| Formula | Symmetry | System | measured | Method | Remark | Result |
|---|---|---|---|---|---|---|
| orthorhombic germanium(II) selenide | - | free-standing 2D crystal, 3-layer slab | - | rev-vdW-DF2 | - | mean nearest-neighbour (NN) spacing 2.562 Å; thickness t measured between outermost atomic centres 13.67 Å; average interlayer distance d 5.542 Å |
| tetragonal Ag2ZnO4 | I41/amd | neutral Cu interstitial (Cu_i), simulation box of 28 atoms | - | DFT-HSE06 | - | calculated largest energy gap near the Fermi level 0.962 eV; calculated energy gap between occupied and unoccupied states 0.962 eV; M_tot per cell 1 μB; maximum local spin moment 0.699 μB |
| 3C-metallic silver (001) | - | 4.1 Å thick layer | Ag (Fm-3m): mean surface energy 1.14 J/m² | DFT-PBE | doubtful: it includes the strain energy of another functional's geometry | surface energy σ 0.81 J m⁻² |
| tetragonal ordered ZrGe0.5Si0.5O4 | I-4 | substitutional Ta impurity at the Zr site (Ta_Zr) (site 1 of 2), substitution level 1/4 | - | DFT-PBEsol | - | substitution energy 3.42 eV |
| Sr5Al9 | R-3m | - | - | DFT-PBEsol | doubtful: it includes the strain energy of another functional's geometry | E_f -0.27 eV/atom |
| RuCuAl4 | I422 | (100) surface, 11.9 Å film | - | optB88-vdW | - | calculated electronic band gap 0.00 eV |
| cubic ordered AlAs0.25P0.75 | P-43m | - | - | DFT-PBEsol | - | calculated largest energy gap near the Fermi level 1.154 eV; calculated energy gap between occupied and unoccupied states 1.154 eV |
| rhombohedral ordered In0.8Al0.2As0.4Sb0.6 (11-20) | R3m | 6.8 Å thick layer | - | PET-OMat-S+D3(BJ) (machine-learned potential) | - | surface energy σ 0.61 J m⁻² |
| trigonal caesium hexafluorozirconate (10-10) | P-3m1 | 21.4 Å thick layer | - | HSE06@PBE | - | ionization energy 9.05 eV |
| rhombohedral Li4NI | R-3m | - | - | DFT-PBE | - | Hill shear modulus 20.52 GPa; E_VRH 51.26 GPa; elastic stiffness constant C11 63.52 GPa; elastic stiffness constant C12 29.39 GPa |
| hcp copper (11-20) | - | 7.7 Å thick layer | Cu (fcc, Fm-3m): work function 4.65 eV (polycrystal, photoelectric) | DFT (LDA) | - | work function 4.80 eV |
| hcp gold (0001) | - | 12.2 Å thick layer | Au (phase not stated): work function 5.1 eV (typical value, very clean surface) | revPBE+D3(BJ) | - | work function 5.12 eV |
| Cu2Sb-type manganese aluminum germanide | P4/nmm | - | saturation moment per atom 0.567 μB (Cu2Sb type) | DFT (LDA) | - | magnetic moment 0.56 μ_B/atom |
| monoclinic ZrTi2SnTe8 | P2/m | free-standing 2D crystal, 2-layer slab | - | DFT (LDA) | - | calculated electronic band gap 0.00 eV |
| Mg2SnZnO4 | I4mm | (110) surface, 6.5 Å film | - | DFT-PBE | - | E_vac − E_CBM 2.34 eV |
| monoclinic ordered Ta1.5Nb0.5O5 | Pm | - | - | revPBE | doubtful: it includes the strain energy of another functional's geometry | energy of mixing ΔE_mix (reference states: Ta2O5 and Nb2O5, both in space group Pbam) 0.856 meV atom⁻¹ |